α-cristobalite SiO2(101) with 4.9 single silanols per nm², etch step (*O)SiF3 + CF4(g) → *OCF3 + SiF4(g) (CF4 breaking the last Si-O back bond; once the site has reacted with 2 HF), 1.63 nm² cell | r2SCAN+rVV10 | length of the newly formed O–C bond in the product 1.33 angstrom